Task: estimate the HSE06 result for the (311) facet of intermetallic Pd3In [Pm-3m, no. 221] (4.8 Å thick film).
Answer: DOS within ~0.2 eV of EF 0.361 states/eV per atom